DFT results

formula, theory, remark, bond cleavage energy at 0 K [eV]
gas-phase dissociation HfF4(SMe2) → HfF4 + Me2S, PBE0-D3(BJ)//ωB97X-D3(BJ), not checked against measurements, 0.75
the gas-phase dissociation GeMe3(OPh) → GeMe3 + OPh, PBE0-D3(BJ)//ωB97X-D3(BJ), not checked against measurements, 3.22